First-principles data

According to r²SCAN+D3(BJ), a 2D slab of monoclinic titanium tin sulfide (TiSn2S6) (C2/m, no. 12) (number of layers: 1) has a computed band gap of 0.9 eV.

At the LDA level, orthorhombic titanium vanadium germanide (TiVGe2) (Pmm2, no. 25) shows a computed band gap of 0.0 eV.